Simulation summary

According to r2SCAN, ordered Si0.5Ge0.5 (P3m1) (remark: doubtful: it includes the strain energy of another functional's geometry) has a formation energy of 0.02 eV per atom.